DFT results

Task: estimate the MS-B86bl result for the (1 0 1) surface of LuPb2 (I4/mmm) (film thickness 7.3 Å).
Answer: vacuum work function 3.4 eV